gas-phase dissociation GeCl(OEt) → GeCl + OEt by B2GP-PLYP-D3(BJ)//ωB97X-D3(BJ) (remark: not checked against measurements; a structure keeps a stray imaginary mode) → bond dissociation energy at 0 K 4.00 eV
BH(AsH3) → BH + AsH3 (gas phase) by r²SCAN-D4//ωB97X-D3(BJ) (remark: not checked against measurements; a ground state's spin is unsure; a species has a lower, rearranged form; the neutral has a lower form) → bond dissociation energy at 0 K 1.04 eV
the gas-phase dissociation POF2 → PF2 + O by ωB97M-V//ωB97X-D3(BJ) (remark: not checked against measurements) → bond dissociation energy at 0 K 5.04 eV
gas-phase dissociation Si(nPr)(OMe)2 → Si(OMe)2 + nPr by CCSD(T)//ωB97X-D3(BJ) (remark: not checked against measurements) → bond dissociation energy at 0 K 1.54 eV